Simulation summary

When the reaction Ru(EtCp)(dmpd)* → Ru(dmpd)* + (EtCp)* on Ru(10-15) precovered with 1.2 (EtCp) per nm² (1.69 nm² cell, dmpd: 2,4-dimethylpentadienyl) is calculated with rev-vdW-DF2 (remark: the barrier may be far too high, as the path may not begin at the reactant's lowest pose; the saddle is mainly another motion than the bond's breaking), the Ru–C distance in the transition state, breaking bond is 2.23 Å, the modulus of the imaginary harmonic frequency of the transition structure on a rigid slab is 45 cm-1, the net charge on the adsorbate at the saddle point (Bader partitioning) is -0.92 e and the ΔZPE‡ (forward) is -0.23 eV.